Ag2B in P-3m1 by PBEsol -> B_0 133 GPa
tetragonal Ga2Mo2LaC in P4/mmm, #123 by PBEsol -> B_0 158 GPa
Mg4Al in Immm by SevenNet-l3i5 (machine-learned potential) -> B_0 41 GPa
BaSrPtI in P21/m by r2SCAN -> B_0 29 GPa
orthorhombic Hf2SiGe in Pmn21, #31 by HSE06 -> B_0 149 GPa
tetragonal Fe2SrC2 in I4/mmm, #139 by MACE-MPA-0 (machine-learned potential) -> B_0 127 GPa
cubic Mg4SrRb in F-43m, #216 by r2SCAN -> B_0 21 GPa
rhombohedral MnTi3Mo2 in R-3m, #166 by HSE06 -> B_0 176 GPa